PBEsol+D3 predicts that ZnMgLi2As2 (space group P-4m2) has an energy of mixing ΔE_mix (reference states: LiZnAs and LiMgAs, both in space group F-43m) of 16.09 meV/atom.